antipolar orthorhombic Hf0.5Zr0.5O2 (space group Pbca) with substitutional strontium at 3.12% of cation sites, charge-compensating vacancies at 1.56% of O sites and uncompensated vacancies at another 1.56% of O sites, stress-free, one quasi-random Zr16Hf15SrO62 cell / r2SCAN+rVV10 / average effective coordination number of Sr 6.5 / average bond length lav of Sr 2.476 Å / average effective coordination number of Hf 6.6 / average bond length lav of Hf 2.125 Å / average effective coordination number of Zr 6.5 / average bond length lav of Zr 2.144 Å
rocksalt SrO with 8 Sr replaced by Ba in a supercell of 16 formula units, one quasi-random cell, stress-free, space group P1 / r2SCAN+rVV10 (remark: not checked against measurements) / effective CN of Sr atoms 5.9 / largest deviation of Sr from its ideal lattice site 0.07 Å / largest deviation of O from its ideal lattice site 0.15 Å
tetragonal HfO2 (P42/nmc) with cation sites 3.12% occupied by Sr and O sites 1.56% vacant for compensation and 1.56% vacant uncompensated, stress-free, one quasi-random Hf31SrO62 cell / r2SCAN+rVV10 (remark: the tetragonal cell is distorted, and is tetragonal only on average) / average effective coordination number of Sr 7.6 / average bond length lav of Sr 2.518 Å / average effective coordination number of Hf 6.6 / average bond length lav of Hf 2.134 Å / average effective coordination number of O 3.4 / average bond length lav of O 2.137 Å
strontium and molybdenum co-doped HfO2, antipolar orthorhombic phase (Pbca), at 3.12% and 3.12% of cation sites, respectively, stress-free, one quasi-random Hf30SrMoO64 cell / r2SCAN+rVV10 / average effective coordination number of Sr 6.8 / average bond length lav of Sr 2.384 Å / average effective coordination number of Hf 6.8 / average bond length lav of Hf 2.133 Å / average effective coordination number of Mo 6.3 / average bond length lav of Mo 1.975 Å